Calculated properties

[r2SCAN+rVV10] perovskite LaAlO3, (001) film at -1% biaxial strain, space group I4/mcm (remark: not checked against measurements): average La–ligand bond length = 2.640 Å, shortest La bond length = 2.547 Å, effective coordination number (ECoN) of La = 11.4, maximum displacement d_max of La from its ideal site = 0.00 Å, average Al–ligand bond length = 1.890 Å, shortest Al bond length = 1.881 Å
[r2SCAN+rVV10] anatase TiO₂ co-doped with 2 La on Ti and 2 Cl on O sites per 8 formula units, lowest arrangement found, stress-free, space group P-1 (remark: not checked against measurements; the anatase cell is probably only metastable; the anatase cell is partly reconstructed): average La–ligand bond length = 2.450 Å, effective coordination number (ECoN) of La = 5.9, average Ti–ligand bond length = 1.897 Å, effective coordination number (ECoN) of Ti = 4.6